Simulation summary

monoclinic HfO$_2$, Ir$_{\mathrm{Hf}}$, total magnetic moment 1 μB for q = -4 and 0 μB for q = -5, metastable configuration at q = -5 by r²SCAN (remark: one charge is never the lowest (negative U); an unsure charge correction; such values missed their lab check) => relaxation energy (charge -4, from the geometry of charge -5) 1.27 eV, Huang Rhys factor (charge -4, from the geometry of charge -5) 53, effective phonon energy (charge -4, along the -4/-5 configuration coordinate) 20 meV, relaxation energy (charge -5, from the geometry of charge -4) 1.10 eV, Huang Rhys factor (charge -5, from the geometry of charge -4) 44, effective phonon energy (charge -5, along the -4/-5 configuration coordinate) 20 meV
gas-phase bond fission of CH$_2$Br$_2$ yielding CH$_2$Br + Br by PBE0-D3(BJ)//ωB97X-D3(BJ) (remark: not checked against measurements) => bond dissociation energy at 0 K 2.72 eV
amorphous WO$_3$ with an OH density of 4.1 nm⁻², as a model of native W oxide, reaction O-H* + Mo(NtBu)2(NMe2)2 → O-Mo(NtBu)2(NMe2)* + HNMe2 (Mo(NtBu)2(NMe2)2 = bis(tert-butylimido)bis(dimethylamido)molybdenum), in-plane cell area 1.46 nm² by optB88-vdW//r²SCAN+rVV10 (remark: not checked against measurements; one patch of a glass that a learned potential made; other bonds change too; the product isn't quite the equation's) => reaction energy (from the separated reactants to the separated products) -1.80 eV
gas-phase bond fission of GeCl$_3$(NC$_4$H$_8$) yielding GeCl$_2$(NC$_4$H$_8$) + Cl, ligand: pyrrolidino by r²SCAN-D4//ωB97X-D3(BJ) (remark: not checked against measurements) => bond dissociation energy at 0 K 3.66 eV
(3 NH$_2$ + 1 NH$_3$) per 4 top Al atoms on AlN(0001), reaction N-H* + Ru(EtCp)(dmpd) → N-Ru(dmpd)* + EtCpH (Ru(EtCp)(dmpd) = (2,4-dimethylpentadienyl)(ethylcyclopentadienyl)ruthenium), in-plane cell area 1.00 nm² by rev-vdW-DF2//r²SCAN+rVV10 (remark: r2SCAN+rVV10 missed its lab check on barriers; crowded by its periodic images; the polar slab has an unscreened field) => activation barrier (from the adsorbed state) 3.21 eV, transition-state energy (relative to the separated reactants) 2.51 eV
aniline adsorbed on bare In0.5Ga0.5As(110), molecular adsorbate, areal density 0.69 nm⁻² by r²SCAN+rVV10 (remark: the alloy is an ordered stand-in) => shortest bond from adsorbate N to surface Ga 2.21 Å, largest change in C-N bond length on adsorption 0.040 Å, largest change in N-H bond length on adsorption 0.018 Å, largest change in C-C bond length on adsorption -0.011 Å
Sc$_3$Ni$_2$Si$_3$ [#63], relaxed using the r2SCAN functional, a the shortest axis and c the longest by PBEsol + Boltzmann transport with a constant mean free path (remark: the same calculation in r2SCAN missed its lab check) => ordinary weak-field Hall coefficient at 295 K (negative if electron-like) (field along a) -2.33 ×10⁻¹⁰ m³/C, ordinary weak-field Hall coefficient at 295 K (negative if electron-like) (field along b) 5.26 ×10⁻¹⁰ m³/C, ordinary weak-field Hall coefficient at 295 K (negative if electron-like) (field along c) 7.64 ×10⁻¹⁰ m³/C, ordinary weak-field Hall coefficient at 295 K (negative if electron-like) (averaged over directions) 3.52 ×10⁻¹⁰ m³/C
Cl-covered Si(100)-p(2×1) with all dimers doubly occupied (one Cl per dimer Si), F atom (in F4Hf; bonded to Hf, and to Si of the surface) of reacted HfF4 (turned into ClF4Hf (with Cl from the slab, on Si)), surface concentration Γ = 0.85 nm⁻² by HSE06 ΔSCF on r²SCAN+rVV10 geometries (remark: its lab check passed, but had no case like this; other products may be lower) => core-level F 1s binding energy (from the vacuum level of the adsorbate-free surface, calibrated to one measured line) 691.92 eV
the gas-phase dissociative electron attachment e⁻ + TiF3 → TiF2⁻ + F by B2GP-PLYP-D3(BJ)//ωB97X-D3(BJ) (remark: not checked against measurements) => thermochemical threshold energy at 0 K 5.32 eV
Ruddlesden-Popper Sr3Ti2O7, (001) film at 0% biaxial strain, space group I4/mmm, the ideal Ruddlesden-Popper cell's axes a ≤ b by r²SCAN+rVV10 (remark: not checked against measurements) => lattice constant a 3.891 Å, lattice constant b 3.891 Å, lattice constant c 20.293 Å, volume per formula unit 153.58 Å³, mean bond angle at the anions that join octahedra 178.6 degrees
β-Si$_3$N$_4$(0001) surface with 6.0 NH$_2$ and 6.0 NH groups per nm², Br atom (bonded to Br) of intact adsorbed Br2, surface concentration Γ = 0.67 nm⁻² by r²SCAN ΔSCF on r²SCAN+rVV10 geometries (remark: its lab check passed, but had no case like this; less sure, as electrons probably drifted into a level that the hole pulls down) => core-level Br 3d5/2 binding energy (from the vacuum level of the adsorbate-free surface, calibrated to one measured line) 72.71 eV
gas-phase reaction ZrCl3(NHtBu) → ZrCl3 + NHtBu by a collision-limit estimate on PBE0-D3(BJ) (remark: not checked against measurements) => log10 of an upper bound on the high-pressure rate constant in s⁻¹ (200 °C) -24.1, log10 of an upper bound on the high-pressure rate constant in s⁻¹ (300 °C) -16.4, log10 of an upper bound on the high-pressure rate constant in s⁻¹ (400 °C) -11.0
near-interface trivalent germanium (two Ge back bonds, one O back bond), Al$_2$O$_3$ on Ge(001), 0.3 Å into the Ge from interface 2, the lower (001) face of Ge against Al2O3, total charge 0, reaction: Ge• + H2O → Ge-OH + H by r²SCAN + harmonic transition-state theory (remark: one path at one site in one model; the bonds that change differ from those named; the released atom ends up bonded, not free; only H's modes are counted; no tunnelling; not checked against measurements) => kinetic isotope effect on the forward rate, hydrogen over deuterium (at 125 °C) 3.7, kinetic isotope effect on the forward rate, hydrogen over deuterium (at 400 °C) 2.3, kinetic isotope effect on the reverse rate, hydrogen over deuterium (at 125 °C) 2.4, kinetic isotope effect on the reverse rate, hydrogen over deuterium (at 400 °C) 1.9
α-cristobalite SiO2(101) with 4.9 single silanols per nm², reaction O-Hf(NEtMe)3* + H2Se → O-Hf(NEtMe)2(SeH)* + HNEtMe (co-reactant's ligand exchange; following O-H* + Hf(NEtMe)4 → O-Hf(NEtMe)3* + HNEtMe; the grafted Hf is bonded to one O and one OH of the surface), 1.63 nm² cell by r²SCAN+rVV10 (remark: not checked against measurements; includes a rearrangement after desorption; other bonds change too) => desorption energy of the gaseous product -0.54 eV
clean W(110), reaction Ru(EtCp)2 → C14H17Ru* + H* (by C-H scission; Ru(EtCp)2 = bis(ethylcyclopentadienyl)ruthenium) at a full inhibitor layer of butylphosphonic acid (bound by BuPO3H2 → PC4H10O3* + ½ H2; 5.4 per nm²), less one molecule per cell,, 1.48 nm² slab cell, gas phase at 10 Pa by transition-state theory on rev-vdW-DF2//r²SCAN+rVV10 (remark: not checked against measurements; an unconfirmed saddle; the reference layer relaxed to a lower form; with estimated vibrations) => Arrhenius activation energy of the reaction from the adsorbed state (250 °C) 1.88 eV, log10 of the rate constant of the reaction from the adsorbed state in s⁻¹ (250 °C) -5.5, log10 of the reverse rate constant in s⁻¹ (250 °C) 9.2, log10 of the reaction probability per collision (250 °C) -20.0
splitting of an adsorbed C$_2$H$_6$ molecule into 2 CH$_3$ adspecies on Ni(111) by RPBE//rev-vdW-DF2 (remark: the reactant is unbound in this method, so this means little) => activation barrier from the adsorbed reactant 2.59 eV
Al(CH$_3$)$_2$F adsorbed on the Rh(211) surface by RPBE//rev-vdW-DF2 (remark: the same calculation in rev-vdW-DF2 missed its lab check; some starts fell apart, so it may be short-lived) => adsorption energy (negative if bound) -1.30 eV, formation energy (against Al(s), CH4(g), HF(g) and H2(g)) -1.26 eV
the gas-phase reaction IrCp(cod) → IrCp + cod, cod: 1,5-cyclooctadiene by a collision-limit estimate on r²SCAN-D4//PBE0-D3(BJ) (remark: not checked against measurements) => log10 of an upper bound on the high-pressure rate constant in s⁻¹ (200 °C) -33.8, log10 of an upper bound on the high-pressure rate constant in s⁻¹ (300 °C) -24.3, log10 of an upper bound on the high-pressure rate constant in s⁻¹ (400 °C) -17.6
Al-for-W substitution at the CSL interface of tetragonal WSi$_2$(110) and TiN(111) (Ti-terminated), one solute per 0.71 nm² of interface, lattice-matched at 4:9 surface cells with a 0.2° twist, mismatch strain of 1.2% and 0.4% taken up by TiN by RPBE (remark: not checked against measurements; an idealized interface, with no sites tried inside the TiN) => segregation energy from a substitutional site in bulk WSi2 (negative if bound) (most stable site) -2.22 eV
m-ZrO$_2$(-111) hydroxylated with 4.5 bridging OH nm⁻², reaction BuPO3H2 → O2P(OH)Bu* + H* (by O-H scission; BuPO3H2 = butylphosphonic acid), in-plane cell area 1.33 nm² by HSE06-D3(BJ)//r²SCAN+rVV10 (remark: not checked against measurements; the product is barely a minimum) => reaction energy (from the separated reactants to the adsorbed products) -2.71 eV
2H-MoSe$_2$:As (P63/mmc, [As] = 5.0×10²⁰ cm⁻³, 1.56% of Se sites), bulk layered structure, periodically repeated neutral impurities, r2SCAN+rVV10 lattice of the pure host, spin-orbit coupling not included by TASK on r²SCAN+rVV10 geometries (remark: the same calculation in HSE06 missed its lab check; the sampled k-points may miss some valleys) => optical effective mass (undoped host with as many holes in jellium) 0.950 m_e, unscreened plasma energy (undoped host with as many holes in jellium) 0.856 eV
Ir [#225], free-standing (111) nanofilm (thickness 1.78 nm), 8 monolayers, 300 K, transport along [10-1] by PBEsol + non-self-consistent spin-orbit coupling on rescaled r²SCAN geometries (remark: not checked against measurements) => ballistic conductance per width 37.7 G₀/nm, ballistic conductance per cross-sectional area 1.65 ×10¹⁵ S/m², ratio to the bulk's ballistic conductance per area 0.850, ratio to the bulk's conductivity (at the same constant relaxation time) 0.667
anti-aligned SnS$_2$ bilayer in the AbC AcB registry, -4% equibiaxial strain, bottom-up stacking notation, uppercase anions by HSE06 on r²SCAN+rVV10 geometries (remark: not checked against measurements) => calculated band gap 2.2 eV
gaseous CrO2Cl, name: chlorodioxochromium by CCSD(T)//ωB97X-D3(BJ) (remark: not checked against measurements) => anion vertical detachment energy 4.03 eV